First-principles data

When BaRh₃Pb₂ [#191] is calculated with r²SCAN+SOC, the ΔHf is -0.31 eV atom⁻¹.
When In3AlP2Sb2 [Amm2] is calculated with PET-OMAD-S (machine-learned potential), the ΔHf is -0.13 eV atom⁻¹.
We ran DFT-PBEsol on Rh₃Pt [#139] and found that its ΔHf is -0.02 eV atom⁻¹.
We ran DFT-HSE06 on La₅ScAs₆ [#12] (remark: doubtful: it includes the strain energy of another functional's geometry) and found that its ΔHf is -1.75 eV atom⁻¹.
When PtCu3Al6 [P3m1] is calculated with PET-OMat-S (machine-learned potential), the ΔHf is -0.39 eV atom⁻¹.
We ran PET-OMat-S (machine-learned potential) on RhNi₆Ag [#123] and found that its ΔHf is 0.11 eV atom⁻¹.
We ran DFT-PBEsol on ordered Hf₁.₅Ti₀.₅Cu₃ [#38] and found that its ΔHf is -0.11 eV atom⁻¹.
We ran DFT-HSE06 on HfZr₂VN₄ [#8] (remark: doubtful: it includes the strain energy of another functional's geometry) and found that its ΔHf is -1.71 eV atom⁻¹.
When Cu₂SiTe₃ [#9] is calculated with PET-MAD-S 1.6 (machine-learned potential), the ΔHf is -0.12 eV atom⁻¹.
We ran DFT-HSE06 on BaCa2ZnSnSiO8 [P3] (remark: doubtful: it includes the strain energy of another functional's geometry) and found that its ΔHf is -2.48 eV atom⁻¹.
When Ru₄CuRh₃Co₆ [#6] is calculated with DFT-PBEsol, the ΔHf is 0.15 eV atom⁻¹.
When AgCu₂SnSe₄ [#121] is calculated with SCAN+rVV10 (remark: doubtful: it includes the strain energy of another functional's geometry), the ΔHf is -0.24 eV atom⁻¹.
We ran MACE-MPA-0 (machine-learned potential) on Hg₃PbTe₄ [#221] and found that its ΔHf is -0.12 eV atom⁻¹.
When Cs₆GaBAs₄ [#5] is calculated with DFT-HSE06, the ΔHf is -0.46 eV atom⁻¹.
When CdSnBr6 [P3] is calculated with DFT-PBEsol, the ΔHf is -0.79 eV atom⁻¹.
We ran r²SCAN-L on MnNiSi [P63/mmc] (remark: doubtful: it includes the strain energy of another functional's geometry) and found that its ΔHf is -0.38 eV atom⁻¹.
We ran DFT-HSE06 on Bi₂Ge₃S₃Te₃ [#160] (remark: doubtful: it includes the strain energy of another functional's geometry) and found that its ΔHf is -0.09 eV atom⁻¹.
When Hf₆AlGaN [#216] is calculated with LAK (remark: doubtful: it includes the strain energy of another functional's geometry), the ΔHf is -0.54 eV atom⁻¹.
When PtCu₆ [#148] is calculated with rMS-RPBEl, the ΔHf is -0.08 eV atom⁻¹.
When Ba₃Au₄In₂ [#12] is calculated with PET-OMAD-S (machine-learned potential), the ΔHf is -0.60 eV atom⁻¹.
We ran MACE-MPA-0 (machine-learned potential) on LaAg₂BiS₄ [#10] and found that its ΔHf is -0.79 eV atom⁻¹.
We ran DFT-r2SCAN on Hf3ZrO8 [R-3m] and found that its ΔHf is -3.82 eV atom⁻¹.
We ran r²SCAN+rVV10 on Nb₃Ru₅Ni₄ [#47] and found that its ΔHf is -0.23 eV atom⁻¹.
We ran DFT-r2SCAN on Rb₂PbCl₄ [#12] and found that its ΔHf is -1.86 eV atom⁻¹.
When cadmium nitride [#167] is calculated with DFT (LDA) (remark: doubtful: it includes the strain energy of another functional's geometry), the ΔHf is 0.41 eV atom⁻¹. Experimentally, Cd3N2 (Ia-3) has a formation enthalpy of 162 kJ/mol (298 K).
When ordered Hg₀.₅Zn₀.₅Se [#8] (Cm order with 54% unlike pairs) is calculated with DFT-PBEsol, the ΔHf is -0.41 eV atom⁻¹.
When MoMnCoZn [#216] is calculated with rVV10 (remark: doubtful: it includes the strain energy of another functional's geometry), the ΔHf is 0.09 eV atom⁻¹.
We ran DFT-PBEsol on V2PdPtGe2 [Pmc21] (remark: not the ground state) and found that its ΔHf is -0.39 eV atom⁻¹.
When AlLiF₆ [#225] is calculated with DFT-PBEsol (remark: doubtful: a missing or small moment may come from starting with too little spin, or none), the ΔHf is -2.31 eV atom⁻¹.
When CdBe3S3Se [Amm2] is calculated with PET-MAD-S 1.6 (machine-learned potential), the ΔHf is -0.93 eV atom⁻¹.
When Pd₃Cd₇ [#229] is calculated with DFT-r2SCAN, the ΔHf is -0.20 eV atom⁻¹.
When Hf4ZrSSe9 [Cm] is calculated with rev-vdW-DF2, the ΔHf is -1.39 eV atom⁻¹.